Task: estimate the DD-r2SCAN result for a Si dopant on a Hf site neighboring a Nb dopant on a Hf site in monoclinic hafnium dioxide [#14] (N↑ − N↓ equivalent to 0 μB at q = +1 and 1 μB at q = 0).
Answer: charge-state transition level (+/0) referenced to the VBM 4.43 eV and donor ionization energy (+/0) 2.15 eV

Q: What does DD-r2SCAN give for N on C's site next to interstitial N in 4H-SiC [P63mc] (in its lowest form at each charge) (remark: its two charges lie on unlike sites or axes; not checked against measurements)?
A: The charge-state transition level (+/0) referenced to the VBM is 0.96 eV, the rate of change with pressure of ET − EV for the (+1/0) level is 6 meV/GPa and the shift per unit pressure of the (+1/0) trap depth measured from the conduction band edge, EC − ET is -3 meV/GPa.

Task: estimate the DD-r2SCAN result for N in an interstitial position in hafnium zirconate [#7] (total magnetic moment 0 μB for q = +3 and 1 μB for q = +2, metastable configuration at q = +3).
Answer: charge-state transition level (3+/2+) referenced to the VBM 1.34 eV and charge-state transition level (3+/2+) under the CBM 4.99 eV